Calculated properties

second transition state in the aqueous cleavage of the Si-C bond of SiH-CH2 at a corner of the cage Si4(CH2)6, whose other corners bear H (a cluster model of SiC) by water, 3 further explicit waters, in pure water, associative path; at this point: Si-C breaks and H transfer | ωB97M-V/SMD//B3LYP-D4 | Wiberg bond index of the Si–C bond to the leaving group: 0.28 | partial charge on the central Si from IAO population analysis: 1.32 e | IAO-derived partial atomic charge on the C being displaced: -1.16 e